First-principles data

Experimentally, BaSnS2 (monoclinic, P21/c) has a band gap of 2.4 eV. LDA predicts that BaSnS₂ (space group #11) has a calculated Eg (direct) of 0.808 eV. r²SCAN0 gives IrTeBr (space group #156) (at the lattice parameters of IrTeCl) a calculated Eg (direct) of 3.159 eV. optB88-vdW predicts that Cs2CaTe2 (space group Ibam) has a ΔHf of -1.38 eV/atom. PET-MAD-S 1.6 (machine-learned potential) gives LaCu4In2 (space group I4/mmm) a volume of 17.7 Å^3/atom.